Formula & Symmetry & Functional & Remark & Energy of mixing from Si5C3Ge2 and Si5C3Sn2 in the Cm structure [meV/atom] \\
\hline
Si5C3SnGe & Cm & MACE-MPA-0 (machine-learned potential) & doubtful: the cell and its end members may not have kept one structure & 18.39 \\